MoLiF6 [C2/m, #12]; r2SCAN+U; CBM effective mass: 12.00 m_0
U2SrCs2O7 [I4/mmm, #139]; r2SCAN+U; CBM effective mass: 4.80 m_0
GaFeNiO4 [P4122, #91]; r2SCAN+U; CBM effective mass: 7.40 m_0
CaTlO2Cl [P21/m, #11]; r2SCAN; CBM effective mass: 0.66 m_0
filled beta-cristobalite-type CsTaN2 [Fd-3m]; r2SCAN; CBM effective mass: 0.48 m_0
SnHfF6 [C2/m, #12]; r2SCAN; CBM effective mass: 0.93 m_0
KNaIn2Br6 [R3]; r2SCAN+rVV10; CBM effective mass: 0.76 m_0
Fe2Li4O5 [Cmmm, #65]; r2SCAN+U; CBM effective mass: 8.20 m_0
cubic Y2O3 [Ia-3, #206]; r2SCAN; CBM effective mass: 0.58 m_0
Rb3CaCd2F9 [P-3m1]; r2SCAN; CBM effective mass: 0.54 m_0
ZnY2BaO5 [Pnma, #62]; r2SCAN; CBM effective mass: 1.20 m_0
CaSrPCl [P3m1, #156]; r2SCAN+rVV10; CBM effective mass: 0.74 m_0
hollandite TiO2; r2SCAN; CBM effective mass: 1.90 m_0 [experimental value: TiO2 (anatase, I41/amd): electron mass = 1 m_e (single crystal)]
NpGe2F8 [C2/m, #12]; r2SCAN+rVV10; CBM effective mass: 30.00 m_0
K2BiNpS4 [P2/m]; r2SCAN+rVV10; CBM effective mass: 0.56 m_0
NpMgTl2S4 [P2/m, #10]; r2SCAN+rVV10; CBM effective mass: 4.50 m_0